DFT results

Within DFT-r2SCAN, Ti2Mo3 (C2/m) is found to have a density of 8.033 g/cm3, a mean NN distance of 2.688 Å, a lattice constant a of 12.87 Å, a b of 4.451 Å, a lattice constant c of 2.791 Å and an angle between the a and c axes of the conventional cell of 97.29 °.
Within DFT-PBEsol, Au2SiSe3 (Cc) is found to have a density of 7.934 g/cm3, a mean NN distance of 2.365 Å, a lattice constant a of 6.743 Å, a b of 12.61 Å, a lattice constant c of 6.505 Å and an angle between the a and c axes of the conventional cell of 93.84 °.
LaFe3O4 (Pm-3n) was studied in DFT-r2SCAN, where its density equals 6.291 g/cm3, its mean NN distance equals 2.110 Å, its lattice constant a equals 5.804 Å and its mean distance between the iron site and the 4 closest atoms equals 2.052 Å.
Within DFT-r2SCAN, CsNaTlBi (R3m) is found to have a density of 5.716 g/cm3, a mean NN distance of 3.355 Å, a lattice constant a of 5.306 Å, a lattice constant c of 20.35 Å and a mean distance between the sodium site and the 6 closest atoms of 3.269 Å.
Within DFT-r2SCAN, Cu2Sn3GeTe6 (C2/m) is found to have a density of 6.872 g/cm3, a mean NN distance of 2.892 Å, a lattice constant a of 18.38 Å, a b of 4.228 Å, a lattice constant c of 8.455 Å and an angle between the a and c axes of the conventional cell of 103.5 °.
NaAg6Sn2 (P4/mmm) was studied in DFT-PBEsol, where its density equals 8.178 g/cm3, its mean NN distance equals 2.867 Å, its lattice constant a equals 4.115 Å, its lattice constant c equals 10.88 Å and its mean distance between the sodium site and the 16 closest atoms equals 3.650 Å.
Within DFT-HSE06, Ba2SrCdTe4 (Cmmm) is found to have a density of 5.216 g/cm3 and a mean NN distance of 3.242 Å.
BaCdCu4O6 (Pmm2) was studied in DFT-r2SCAN, where its density equals 6.184 g/cm3, its mean NN distance equals 1.984 Å, its lattice constant a equals 3.983 Å, its b equals 10.68 Å, its lattice constant c equals 3.788 Å and its mean distance between the barium site and the 6 closest atoms equals 2.750 Å.
Within DFT-r2SCAN, Zr2PtNi (Amm2) is found to have a density of 10.07 g/cm3, a mean NN distance of 2.721 Å, a lattice constant a of 4.158 Å, a b of 3.394 Å, a lattice constant c of 10.19 Å and a mean distance between the platinum site and the 9 closest atoms of 2.776 Å.
Within DFT-PBEsol, Cu2MnF6 (C2/m) is found to have a density of 4.889 g/cm3, a mean NN distance of 1.954 Å, a lattice constant a of 5.015 Å, a b of 8.768 Å, a lattice constant c of 4.574 Å and an angle between the a and c axes of the conventional cell of 91.12 °.
NpCo2Si2 (I4/mmm) was studied in DFT-PBEsol (remark: not the ground state), where its density equals 9.699 g/cm3, its mean NN distance equals 2.392 Å, its lattice constant a equals 3.805 Å, its lattice constant c equals 9.723 Å and its mean distance between the cobalt site and the 4 closest atoms equals 2.250 Å. In the lab, it shows a = 3.877, c = 9.732 Å (ThCr2Si2 type).
Within DFT-r2SCAN, CuV2Si2 (P4/mbm) is found to have a density of 5.749 g/cm3, a mean NN distance of 2.376 Å, a lattice constant a of 6.165 Å, a lattice constant c of 3.368 Å and a mean distance between the copper site and the 4 closest atoms of 2.406 Å.
AgIn2Sb (P4/mmm) was studied in DFT-PBEsol, where its density equals 7.604 g/cm3, its mean NN distance equals 2.914 Å, its lattice constant a equals 4.121 Å, its lattice constant c equals 5.905 Å and its mean distance between the indium site and the 6 closest atoms equals 2.927 Å.
Within DFT-r2SCAN, SiGe (I-4) is found to have a density of 3.919 g/cm3, a mean NN distance of 2.385 Å, a lattice constant a of 8.771 Å, a lattice constant c of 5.547 Å and a mean distance between the germanium site and the 4 closest atoms of 2.420 Å.
Within DFT-HSE06, cubic NaTaO3 (Pm-3m) is found to have a density of 6.839 g/cm3, a mean NN distance of 2.133 Å, a lattice constant a of 3.940 Å and a mean distance between the sodium site and the 12 closest atoms of 2.786 Å. Experiment gives it a = 3.929 Å (cubic perovskite). Experiment gives NaTaO3 (perovskite type, Pnma) a density of 7.119 g/cm³ (X-ray cell volume).
CrP2 (P63/mmc) was studied in DFT-r2SCAN, where its density equals 4.373 g/cm3, its mean NN distance equals 2.201 Å, its lattice constant a equals 3.214 Å, its lattice constant c equals 9.675 Å and its average first-shell bond length around the P site equals 2.156 Å.
Within DFT-PBEsol, Rh8Ge (I4/mmm) is found to have a density of 12.15 g/cm3, a mean NN distance of 2.672 Å, a lattice constant a of 8.027 Å, a lattice constant c of 3.801 Å and a mean distance between the rhodium site and the 12 closest atoms of 2.679 Å.
SrLa2SnO6 (R3) (R3 order with 40% unlike pairs) was studied in DFT-HSE06 (remark: doubtful: a label or description may not fit the structure that was computed), where its density equals 6.186 g/cm3, its mean NN distance equals 2.180 Å, its lattice constant a equals 6.020 Å and its lattice constant c equals 29.77 Å.
Within DFT-r2SCAN, Ta2Co3Ir (R-3m) is found to have a density of 14.76 g/cm3, a mean NN distance of 2.526 Å, a lattice constant a of 4.714 Å, a lattice constant c of 12.82 Å and a mean distance between the tantalum site and the 16 closest atoms of 2.903 Å.
CeFe2Ga3 (P6/mmm) was studied in DFT-PBEsol (remark: doubtful), where its density equals 8.134 g/cm3, its mean NN distance equals 2.592 Å, its lattice constant a equals 5.195 Å, its lattice constant c equals 4.026 Å and its mean distance between the gallium site and the 8 closest atoms equals 2.554 Å.
C10H6O2 (P-1) (pressurized to 0.5 GPa) was studied in HSE06+D3, where its density equals 1.505 g/cm3, its mean NN distance equals 1.177 Å and its mean distance between the oxygen site and the 2 closest atoms equals 1.367 Å.
HfAu4Zn (F-43m) was studied in DFT-PBEsol, where its density equals 15.77 g/cm3, its mean NN distance equals 2.831 Å, its lattice constant a equals 7.574 Å and its mean distance between the gold site and the 6 closest atoms equals 2.678 Å.
Within DFT-r2SCAN, Zr3NbGa2C2 (P-6m2) is found to have a density of 6.756 g/cm3, a mean NN distance of 2.427 Å, a lattice constant a of 3.276 Å and a lattice constant c of 28.03 Å.
Within DFT-r2SCAN, Y4PAsSb2 (P2/m) is found to have a density of 5.479 g/cm3, a mean NN distance of 2.944 Å, a lattice constant a of 7.288 Å, a b of 4.206 Å, a lattice constant c of 7.382 Å and an angle between the a and c axes of the conventional cell of 109.2 °.